Simulation summary

TaNbMoC3 (Imm2, no. 44)
functional: PBEsol
enthalpy of formation: -0.41 eV atom⁻¹

Y2GaIn2As (Amm2, no. 38), at 1.5 GPa
functional: CHGNet 0.3.0 (machine-learned potential)
cell volume per atom: 23.2 Å^3/atom

PbHfCSn (P3m1, no. 156)
functional: rev-vdW-DF2
ρ: 9.325 g cm⁻³
mean NN distance: 2.455 angstrom
unit-cell parameter a: 3.515 angstrom
cell parameter along the c axis: 25.79 angstrom
average Hf-site bond length (first coordination sphere): 2.131 angstrom

Sn3Se4Te2 (C2/m, no. 12), at 1.5 GPa
functional: PBE
cell volume per atom: 28.1 Å^3/atom